First-principles data

1. AsH3 adsorbed on Mo(110), with half a layer of O in threefold hollows (2×1), coverage 0.89 per nm², intact: rev-vdW-DF2 (remark: at best metastable, as a reacted form is lower in r2SCAN+rVV10) shortest bond from adsorbate As to surface Mo 2.66 Å